1. a free-standing (101) film of 5 cation layers cut from tetragonal (P42/nmc) ZrO2, indexed on a 3.6 × 3.6 × 5.2 Å cell, at +1.5% biaxial strain, bare: r2SCAN+rVV10 (remark: not checked against measurements; it may have no barrier to the lower form; only metastable) mean cation Bader charge Q_B in cation layer 1 from the surface, averaged over the upper and lower faces 2.65 e, mean cation Bader charge Q_B in cation layer 2 from the surface, averaged over the upper and lower faces 2.69 e, mean cation Bader charge Q_B in cation layer 3 from the surface, averaged over the upper and lower faces 2.69 e
2. β-Si3N4, Cd_Si defect, total magnetic moment 2 μB for q = 0 and 1 μB for q = -1: HISS (remark: the spin is unsure) mass-weighted displacement ΔQ between charge states 0 and -1 1.49 amu^½ Å, largest atom displacement on changing charge state, 0/-1 0.10 angstrom
3. an isolated pair of neutral Ga and Zr atoms, lowest electronic state found, spin-unrestricted: scalar-relativistic Hartree-Fock (remark: unlike r2SCAN's) N_α − N_β at R = 0.35 Å 3, N_α − N_β at R = 0.4 Å 3, N_α − N_β at R = 0.7 Å 5, N_α − N_β at R = 0.8 Å 5, N_α − N_β at R = 0.9 Å 5, N_α − N_β at R = 1.1 Å 3
4. In-Ga-Zn oxide (amorphous, 1:3:6 metal atomic ratio), O atom (bonded to 1 In, 2 Ga and 1 Zn; 2.71 Å from the defect) at interstitial H (charge +1; as a hydroxyl; nearest metals Ga at 2.4 Å, Zn at 2.4 Å, Ga at 2.6 Å, In at 2.9 Å and Ga at 3.1 Å): r²SCAN (remark: such values missed their lab check; a learned potential made the glass) ¹⁷O C_Q 2.42 MHz, asymmetry parameter of the nuclear quadrupole interaction 0.66